Simulation summary

Compound; Method; Remark; Mass density of the insulator [g/cm3]; High-frequency dielectric constant of the insulator
a-La0.9Hf0.1O1.13N0.28 in contact with 4H-SiC; DFT-r2SCAN; a learned potential made the glass; 6.199; 4.654